DFT results

Task: estimate the PBEsol + non-self-consistent spin-orbit coupling on rescaled r²SCAN geometries result for triniobium aluminide [Pm-3n, no. 223] (remark: not checked against measurements).
Answer: bulk Sharvin conductance per unit area in the [100] direction at 300 K 0.904 ×10¹⁵ S/m²